Simulation summary

We ran HSE06 ΔSCF on r2SCAN geometries on an O atom (neighbours Zn at 1.97 Å (which has 4 O), Zn at 1.98 Å (5 O), Zn at 2.07 Å (4 O), In at 2.16 Å (5 O); 2.86 Å from the defect) at an O vacancy (charge +2; the missing O was bonded to 2 In and 2 Zn; nearest metals In at 1.8 Å, Zn at 2.2 Å, Zn at 2.5 Å, In at 2.9 Å and Zn at 3.2 Å) in indium zinc oxide (amorphous, 1 In per 5 Zn) (remark: not checked against measurements; a learned potential made the glass; without the cell's charged background, about 0.2 eV higher per unit of positive charge) and found that its ΔE_B(O 1s) with respect to the pristine-film O average is -0.21 eV.
When the reaction Mo(CH2CHCHCH2)3(g) + 3/2 (CH3)2NNH2(g) → Mo(s) + 3/2 CH3NCH2(g) + 21/4 C2H4(g) + 3/2 HCN(g) is calculated with rev-vdW-DF2 (remark: this method missed its lab check, putting depositions too far uphill), the ΔE_el for the reaction is 2.83 eV, the free energy change of the reaction at 200 °C, 1 bar of each gas is -2.46 eV, the free energy change of the reaction at 300 °C, 1 bar of each gas is -3.46 eV and the free energy change of the reaction at 400 °C, 1 bar of each gas is -4.44 eV.
When Sn(NMe2)4 adsorbed on bare monoclinic HfO2(-111) (intact molecule, surface coverage 0.76 nm^-2) is calculated with rev-vdW-DF2//r2SCAN+rVV10 (remark: not checked against measurements), the adsorption energy E_ads (negative = exothermic) is -2.78 eV.
We ran r2SCAN-D4//ωB97X-D3(BJ) on the gas-phase protolysis Pt(CH3)2(cod) + HCOOH → Pt(HCOO)(CH3)(cod) + CH4 (cod: 1,5-cyclooctadiene) (remark: the same calculation in ωB97M-V missed its lab check on transition metals' reaction enthalpies) and found that its ΔH_r(T = 298 K) is -74.9 kJ mol⁻¹.
When the reaction Hf(hfac)4* → Hf vacancy + Hf(hfac)4(g) at a top Hf atom (originally bonded to 6 F) on a-HfF4 (surface area of 1.39 nm² per cell) is calculated with r2SCAN+rVV10 (remark: not checked against measurements; a state may be metastable; crowded by its periodic images; one site of one small amorphous model), the desorption energy (E_des) of the etch product is 2.12 eV.
We ran scalar-relativistic r2SCAN on an isolated system of one neutral gallium atom and one neutral bismuth atom (pair energy minus the sum of the isolated-atom energies, lowest state found) (remark: not checked against measurements; lacks spin-orbit coupling, which matters here) and found that its E_int at R = 1.8 Å is 4.971 eV, its E_int at R = 2 Å is 1.185 eV, its E_int at R = 2.2 Å is -0.628 eV and its E_int at R = 2.4 Å is -1.390 eV.
When an O atom (bonded to 1 In and 3 Zn; 3.59 Å from the defect) at an O vacancy (charge 0; the missing O was bonded to 1 In and 3 Zn; nearest metals In at 1.7 Å, Zn at 1.8 Å, Zn at 1.9 Å, Zn at 2.3 Å and Zn at 3.4 Å) in amorphous In-Zn oxide (In:Zn = 1:3) is calculated with LAK on r2SCAN geometries (remark: such values missed their lab check; a learned potential made the glass), the C_Q (e²qQ/h) of ¹⁷O is 4.42 MHz.
When interstitial H near the interface of HfO2/SiO2 on Si0.5Ge0.5(001) strained to Si (0.3 Å into the Si0.5Ge0.5 from interface 1, the upper (001) face of Si0.5Ge0.5 against SiO2, bonded to 1 Ge + 1 Si at charge +1, bonded to 1 Si at charge -1, Fermi level at the VBM of Si0.5Ge0.5, against H2 molecules) is calculated with HSE06 (remark: one site in one model; not checked against measurements), the defect formation energy in charge state +1 is 0.92 eV and the defect formation energy in charge state -1 is 1.56 eV.